Calculated properties

We ran r²SCAN on LaAu (112) (Cmcm) and found that its surface energy γ is 0.9 J/m². When Ba2Pd3Ge (10-11) (R-3m) (different surface termination) is calculated with r²SCAN, the surface energy γ is 0.5 J/m². We ran PBE on CsPt2Sn (0001) (R-3m) (different surface termination) and found that its surface energy γ is 0.4 J/m². We ran r²SCAN on CsPt4Al4 (110) (I4/m) (different surface termination) and found that its surface energy γ is 0.7 J/m².